First-principles data

formula  symmetry  system  functional  remark  result
rutile TiO2  P42/mnm  F on O's site next to Mg on Ti's site, charge -1, atom: F with 1 Mg at 2.01 Å, 2 Ti at 2.09 to 2.11 Å and 1 O at 2.59 Å, part of the defect  r2SCAN ΔSCF  such values missed their lab check, which had only other elements  F 1s core-level binding energy shift relative to substitutional F on the O site in charge state +1 -0.05 eV; F 1s initial-state CLS vs. F_O (q = +1) -0.28 eV; core-hole screening contribution to the F 1s binding-energy shift with respect to substitutional F_O with charge +1 0.23 eV
SiH<sub>3</sub>-SiH<sub>3</sub> silicon cluster model with its Si-Si bond oxidized by HO<sub>2</sub>⁻ in aqueous solution  -  stepwise oxidation mechanism, +1 explicit H2O, 1 M etchant  DLPNO-CCSD(T)/CBS//B3LYP-D4 plus ωB97M-V/SMD solvation  this method missed its lab check; with so few waters the separated reactants lie too high, so the etchant seems too reactive  Gibbs free energy of the reactant complex relative to the separated reactants at 25 °C 30.6 kJ/mol; G(intermediate) − G(separated reactants) with the bond still intact at 25 °C 13.1 kJ/mol; Gibbs energy at 25 °C of the 2nd TS (forming bond Si–O, breaking bonds Si–Si and O–O) minus that of the separated reactants 30.8 kJ/mol; ΔG<sub>PC</sub> relative to isolated reactants (T = 25 °C) -515.5 kJ/mol
the reaction TaF5* → TaF4* + F* on Al-terminated Al3Ta(110) precovered with 7.2 CH3 per nm²  -  1.4 nm² cell  RPBE//rev-vdW-DF2  the layer has a lower arrangement that the search missed; the saddle has no imaginary mode on a rigid slab; the layer rearranges into a lower form than its reference  change in apparent activation energy relative to the clean surface, both measured from the gas phase 2.75 eV
amorphous Ga-Zn oxide (Ga:Zn = 1:5)  -  Zn atom (bonded to 4 O; 3.60 Å from the defect) at interstitial H (charge +1; as a hydroxyl; nearest metals Zn at 2.4 Å, Zn at 2.6 Å, Zn at 3.1 Å, Ga at 3.1 Å and Zn at 3.1 Å)  r²SCAN  not checked against measurements; a learned potential made the glass; without the cell's charged background, about 0.2 eV higher per unit of positive charge; with the core hole its sign may differ  initial-state Zn 1s core-level binding energy shift relative to the Zn average in the defect-free film -0.11 eV; change in the atom's initial-state Zn 1s binding energy on introducing the defect 0.04 eV
CHCHCHCHCHO* + O* → CHCHCHCHCO* + OH* step on the (111) surface of Pt  -  -  rev-vdW-DF2  this method missed its lab check  activation barrier with respect to the separately adsorbed reactants 1.20 eV
bare InAs(110)  -  reaction N2H4 → NHNH2* + H* (dissociative adsorption), 1.57 nm² cell  r2SCAN+rVV10  -  change in activation energy on including ZPE, with the adsorbed state as the initial state -0.20 eV; zero-point correction to E<sub>TS</sub>, with the separated reactants as the zero of energy -0.12 eV; ΔZPE_ads before reaction 0.07 eV; zero-point vibrational contribution to the energy of reaction, with the separated reactants as the zero of energy and the product as the final state -0.10 eV
amorphous multicomponent oxide with In, Ga and Zn cations in a mole ratio of 3:2:1  -  Ga atom (bonded to 5 O; 2.62 Å from the defect) at an O vacancy (charge +2; the missing O was bonded to 2 In, 1 Ga and 1 Zn; nearest metals In at 2.4 Å, In at 2.5 Å, Ga at 2.6 Å, Zn at 2.9 Å and Zn at 3.0 Å)  HSE06 on r2SCAN geometries  such values missed their lab check; a learned potential made the glass  quadrupole interaction constant C_Q of the ⁷¹Ga nucleus -15.0 MHz
β-Si<sub>3</sub>N<sub>4</sub>(0001) with a mixed termination of 6.0 OH nm⁻² and 6.0 NH nm⁻²  -  etch step (*N)2(*NH)Si(OH) + HF(g) + NH3(g) → (*N)(*NH)SiF(OH) + *NH + NH3(g) (HF breaking the Si-N back bond (to *N), with NH3 as the proton's relay), 1.50 nm² slab model  r2SCAN+rVV10  not checked against measurements; a better way to the gas may need less; the surface is metastable, as it has a lower form  energy required to desorb the volatile reaction product 0.36 eV
hydroxylated α-cristobalite SiO<sub>2</sub>(101) (single silanols, 4.9 OH/nm²)  -  reaction O-SiH2(SiH3)* + NH3 → O-SiH2(NH2)* + SiH4 (co-reactant's ligand exchange; following O-H* + Si3H8 → O-SiH2(SiH3)* + SiH4; the grafted Si is bonded to one O of the surface), lateral cell size 1.63 nm²  r2SCAN+rVV10  -  calculated E<sub>gap</sub> (thin slab, incl. surface states, before reaction) 5.69 eV; calculated thin-slab E<sub>g</sub> at the TS including surface states 3.09 eV; calculated E<sub>LUMO</sub> − E<sub>HOMO</sub> of the thin slab after the step (surface states counted, any volatile product removed) 4.99 eV
a free-standing (-111) film of 6 cation layers cut from monoclinic (P21/c) ZrO2  -  bare, doped with 1 La for Zr and 1 F for O per 44 Å² cell, dopants in the second cation layer  r2SCAN+rVV10  not checked against measurements  effective coordination number averaged over La sites 6.7; average length of the bonds formed by lanthanum 2.370 Å; average q<sub>Bader</sub>(La) 2.15 e; ⟨CN⟩(F–cation) 3; average length of the bonds formed by fluorine 2.270 Å; average q<sub>Bader</sub>(F) -0.80 e
a-InGaO (In:Ga = 1:2)  -  Ga atom (bonded to 4 O; 3.95 Å from the defect) at an O vacancy (charge 0; the missing O was bonded to 2 In and 2 Ga; nearest metals Ga at 1.5 Å, In at 1.8 Å, In at 2.2 Å, Ga at 2.5 Å and Ga at 3.7 Å)  HSE06 on r2SCAN geometries  such values missed their lab check; a learned potential made the glass; the sign means little, as η is near 1  quadrupole interaction constant C_Q of the ⁷¹Ga nucleus -25.0 MHz
amorphous phase of LaAlO<sub>3</sub>  -  reaction La-O + CH3OH → La-OCH3 + H-O of one molecule with one La-O bond, single typical site, bond length 2.68 Å, first shell of target La: 6 O, of leaving O: 1 Al and 3 La, angles to the bond at O: 92°, 100°, 141°  rev-vdW-DF2 on r2SCAN+rVV10 geometries  barely checked against measurements; a learned potential made the glass; other bonds change too; probably about 0.2 eV too low, to judge by coupled cluster on molecules; the search is unsure in glasses with a metal; the attacked bond doesn't fully break  TS energy (relative to the isolated molecule and bare glass) 2.86 eV; reaction barrier measured from the molecule's most stable state beside the bond 0.82 eV
missing O atom near the interface of a Si<sub>2</sub>N<sub>2</sub>O film on Si(001)  -  layer: amorphous Si<sub>2</sub>N<sub>2</sub>O, distance from interface 2: 1.8 Å, bonded atoms: 2 Si  HISS  one site in one model; shallow levels aren't counted; the defect moves or rebonds away from this site; its rebonding leaves an atom further out short of a bond  equilibrium trap charge state with E<sub>F</sub> at E<sub>v</sub> of Si 1 e
SiHI<sub>2</sub> on Si-terminated TaSi<sub>2</sub>(10-12) with 7.9 Br atoms per nm² preadsorbed  -  lateral cell area: 1.53 nm²  r2SCAN+rVV10//rev-vdW-DF2  the same calculation in rev-vdW-DF2 missed its lab check on clean surfaces; the surface itself rearranges; an adsorbed state may be short-lived; the layer has a lower arrangement that the search missed; may include a further rebuilding of the surface  ΔE<sub>ads</sub> relative to the clean surface (positive = weaker adsorption) 1.59 eV
a-InZnO (In:Zn = 1:2)  -  Zn atom (bonded to 4 O; 3.87 Å from the defect) at interstitial H (charge -1; as H on metal; nearest metals Zn at 1.7 Å, Zn at 1.7 Å, Zn at 2.6 Å, Zn at 2.7 Å and Zn at 2.9 Å)  r²SCAN  not checked against measurements; a learned potential made the glass; usually not the lowest form at this charge; includes a lasting rearrangement of the glass; without the cell's charged background, about 0.2 eV higher per unit of positive charge; with the core hole its sign may differ  initial-state Zn 1s core-level binding energy shift relative to the Zn average in the defect-free film -0.08 eV; change in the atom's initial-state Zn 1s binding energy on introducing the defect -0.01 eV
Sr,Ta-codoped polar orthorhombic HfO<sub>2</sub> (Pca2₁) with 6.25% Sr and 12.5% Ta on the cation sites  -  zero external stress, random alloy modelled by one Hf<sub>26</sub>Ta<sub>4</sub>Sr<sub>2</sub>O<sub>64</sub> SQS  HSE06  not checked against measurements  lattice parameter a 5.267 Å; b-axis length 5.046 Å; c 5.103 Å